Al5Co2 (space group P6_3/mmc), V_Co× center; r²SCAN; change of the net moment by a vacancy: 0.00 μB
orthorhombic copper zinc germanium sulfide; HSE; formation energy: -0.6 eV per atom
GaLi3Pd2 (space group I4_1/amd); r²SCAN; bulk modulus: 75 GPa
HfSe3Tl2 (space group P2_1/m), start: r²SCAN, carriers: holes; G₀W₀@r²SCAN, with spin-orbit coupling where it matters, at 300 K; density-of-states mass of the holes by G0W0: 0.44 mₑ
AuGa2Zr (space group P4/mmm); r²SCAN+rVV10; shear modulus: 56 GPa; Young's modulus: 148 GPa
BaNi2Al9 (space group P6/mmm); r²SCAN, from the Fermi surface; mean plasma frequency: 3.97 eV
Ca2CuSi3 (space group Fmmm); r²SCAN; surface energy of the lowest termination of the easiest face: 0.92 J/m²
Bi2Pb3Se6 (space group R-3m); HSE06+D3; calculated band gap: 0.7 eV
Fe48ZnSn15 (space group Fmm2); r²SCAN; formation energy: 0.1 eV per atom
Ru2SbSc (space group Fm-3m), (210) facet; r²SCAN+rVV10; surface energy: 2.5 J/m²
Al3NdNi2 (space group P6/mmm); r²SCAN (remark: 4f moments left out); net magnetic moment: 0.0 μB per atom
NbTe2 (niobium ditelluride) (space group P-6m2); rev-vdW-DF2; density: 7.31 g/cm³; energy above competing phases: 21 meV/atom; states at Fermi level: 0.95 per eV per atom [observed: NbTe2 (C2/m): density = 7.6 g/cm³]
TiCrC2 (space group R-3m), (10-14) surface; r²SCAN; surface energy: 1.5 J/m²
BiS2Sc (space group C2/c), (10-1) facet; r²SCAN+rVV10; work function: 4.4 eV
Se4Tb5 (space group R-3m); r²SCAN; bulk modulus: 75 GPa
GeNi8Si7 (space group P-1), S_i center; r²SCAN; volume that one added S atom takes up: 24.7 Å³; change of the cell's net moment with one S atom added: 0.00 μB
PtTl (space group P6_3/mmc); r²SCAN; volume: 22 Å³ per atom
Pr2ScSi2 (space group P4/mbm), (310) facet; r²SCAN; work function: 3.3 eV
InVO4 (space group Cmcm); DD-r²SCANH with spin-orbit coupling; calculated band gap: 5.9 eV
KPb3Te4 (space group Cmmm), (241) facet; r²SCAN+rVV10; surface energy: 0.3 J/m²
Bi3Nb12O36Ru (space group P1), (100) facet; r²SCAN (remark: perhaps lowered by a distortion); surface energy: 0.8 J/m²
O2Zr5 (space group C2/c), (100) facet; r²SCAN; adsorption energy of H by r2SCAN: -1.15 eV
Ga2O7Si2 (space group C2/c); G₀W₀@r²SCAN (with r²SCAN's spin-orbit coupling added); calculated least direct gap by G0W0 with spin-orbit coupling: 7.37 eV; calculated excess of the least direct gap over the band gap by G0W0 with spin-orbit coupling: 0.00 eV
chalcopyrite BeSiAs2 (space group I-42d); a search for surface states (r²SCAN) (remark: may differ on a face or cut of like energy); calculated reach of empty surface states into the gap: 0.73 eV; calculated reach of filled surface states into the gap: 0.00 eV; calculated part of the gap that surface states fill: 0.73 eV
BaLa2Mn6Si6 (space group I4/mmm); r²SCAN; formation energy: -0.6 eV per atom
Ge4Sc5 (space group Pnma); GGA-PBEsol; net magnetic moment: 0.0 μB per atom
MnNa2O8S2 (space group C2/c), (111) facet; r²SCAN+U+rVV10; ionization potential: 5.2 eV
Na2BaGeO4 (space group I-42m); HSE; calculated band gap: 5.3 eV
Ga6Hf5Zr5 (space group Amm2); r²SCAN; shear modulus: 76 GPa; Young's modulus: 189 GPa
O6PbTi2 (space group C2/m), (10-1) facet; the study of adsorption in HSE06 (starting from r²SCAN's structures); adsorption energy of OH by HSE06: 1.17 eV
Hg3Mg8PtS12 (space group P1), spin-restricted; r²SCAN; density: 4.19 g/cm³; cohesive energy: 3.44 eV/atom
ZrCuGe2 (space group P4/nmm); r²SCAN; volume: 16 Å³ per atom